DFT results

formula; case; theory; remark; energy of adsorption, negative when adsorption is favorable [eV]
Hf(NEtMe)4 adsorbed on amorphous Al2O3 with 7.2 OH per nm²; coverage 0.45 per nm², intact; r²SCAN+rVV10; "not checked against measurements; one small patch, and a learned potential made the glass; the surface is metastable, as it has a lower form; at best metastable, as a reacted form is lower in r2SCAN+rVV10"; -1.91
H₂S on hydroxylated α-quartz SiO₂(0001) with 9.7 geminal (Q2) silanols per nm²; adsorbed as the whole molecule, 0.70 per square nanometre; RPA+rSE@PBEsol//r²SCAN+rVV10; the same calculation in CCSD(T)-corrected RPA+rSE missed its lab check; -0.23
adsorbed SiH₄ on a fluorinated monoclinic HfO₂ (1̄11) surface carrying 18.3 F atoms per nm²; adsorbed as the whole molecule, 0.76 per square nanometre; r²SCAN+rVV10; "not checked against measurements; the surface is metastable, as it has a lower form"; -0.31
acetylacetone (enol) adsorbed on Si(100)-(2×1), with one H on each dimer atom; coverage 0.85 per nm², intact; RPA@PBEsol//r²SCAN+rVV10; "not checked against measurements; at best metastable, as a reacted form is lower in r2SCAN+rVV10"; -0.32